First-principles data

Crystal	Space group	Case	Theory	Substitution energy [eV]
HfTaS2Se2	P3m1	Cl replacing S (Cl_{S}) (next to 3 Hf), 1-in-8 replacement	rVV10	0.01